DFT results

## CsSbF4 (space group C2, No. 5)
r²SCAN results
average electron effective mass: 1.27 mₑ

## NiCu8 (space group I4/mmm, No. 139), Li-on-Cu substitution (next to 10 Cu and 2 Ni), 1 in 24
SOGGA results
density of states within about 0.4 eV of the Fermi energy: 0.373 states/eV per atom

## ThIrAl (space group P-62m), (10-10) surface, 6.2 Å film
PBEsol results
surface formation energy: 1.68 J/m2

## SrGaAlS4 (space group P4/nbm), Sn substituting for Al, 1 in 4
M05-2X results
calculated energy separation between the highest filled and lowest empty states: 3.002 eV
total spin moment per cell: 1 μ_B
maximum local spin moment: 0.206 μ_B

## HfTiSnS6 (space group Cm, No. 8)
r2SCAN+D3(BJ) results
length of lattice vector a: 13.20 Å
b lattice parameter: 3.568 Å
length of lattice vector c: 8.631 Å
mass density: 4.558 g/cm^3
avg. NN distance rNN: 2.469 Å
cell angle beta (conventional cell): 105.6 degrees

## (001) MgLa2 surface (space group Cmcm, No. 63), 5.7 Å film
r²SCAN results
remark: doubtful: the cells may differ in a second way, such as a distortion that only some of them made, so their differences needn't come from the stated change
electron work function: 3.22 eV

## Ti2VPt (space group Ama2, No. 40)
r²SCAN results
V/N: 15.0 Å^3/atom

## WTi2Si2C5 (space group R3m, No. 160), neutral Si vacancy (site 1 of 2), 40-atom cell
r²SCAN results
remark: doubtful: the average over energy may be far from the value at the Fermi level itself, and can even change the other way
density of states within about 0.4 eV of the Fermi energy: 0.230 states/eV per atom

## (10-10) Y3ZnGa2 surface (space group P-3m1, No. 164), 12.9 Å film
r²SCAN results
density of states within about 0.2 eV of the Fermi energy: 0.656 states/eV per atom

## Sc4BiSe3 (space group Pmmm), neutral H interstitial, 32-atom cell
optPBE-vdW results
density of states within about 0.4 eV of the Fermi energy: 0.611 states/eV per atom

## MoRh2 (space group Cmcm, No. 63), neutral O interstitial, 36-atom cell, Rh-rich
HSE06 results
remark: doubtful: it includes the strain energy of another functional's geometry
defect formation enthalpy ΔHf: 0.36 eV

## MgYGe (space group I4/mmm)
AM05 results
compression modulus: 70 GPa

## (001) Bi2Te2Se surface (space group P2_1/m, No. 11), 11.9 Å film
PBEsol results
electron affinity χ: 4.02 eV

## NaPdTl2F6 (space group I4/mmm, No. 139), Ge-on-Tl substitution, 1 in 6
TM results
remark: doubtful: it includes the strain energy of another functional's geometry
substitutional energy: -0.13 eV

## PdSn (space group P63/mmc), (10-10) surface, 7.1 Å film
r2SCAN+rVV10 results
surface formation energy: 1.19 J/m2

## Y2Pt3ZnGa4 (space group C222, No. 21), Au-on-Pt substitution (4-fold site), 1 in 9
PBEsol results
density of states within about 0.4 eV of the Fermi energy: 0.496 states/eV per atom